Calculated properties

| Crystal | Symmetry | Method | Remark | E_form [eV/atom] |
|---|---|---|---|---|
| rhombohedral CaBaF2I2 | R3m, No. 160 | PBE | doubtful: it includes the strain energy of another functional's geometry | -2.75 |